- CsAcMo2O7 in P4/mmm: r²SCAN+U avg. Bader charge (Cs) 0.91 e, avg. Bader charge (Ac) 2.30 e, avg. Bader charge (Mo) 2.63 e, avg. Bader charge (O) -1.21 e
- monoclinic Bi₂SiO₅ in C2/c, No. 15: r²SCAN + spin-orbit coupling valence-band spin splitting 0.00 meV, linear-in-k valence-band spin-splitting parameter 0.00 eV Å, spin splitting of the conduction band 0.00 meV, SOC-induced spin-splitting parameter α (conduction band) 0.00 eV Å
- tetragonal AlPd₄V in P4/mmm, No. 123: r2SCAN volume per atom 14.5 Å3/atom
- trigonal IrAlBaO₆ in P312, No. 149: r2SCAN electron density-of-states effective mass 5.5 m0, effective DOS Nc (T = 300 K) 3.2e+20 per cm³, energy separation to the next conduction band of the same spin 0.34 eV, hole effective mass mp* 3.9 m0, valence band DOS mass 5.5 m0, valence band effective density of states Nv at 300 K 3.2e+20 per cm³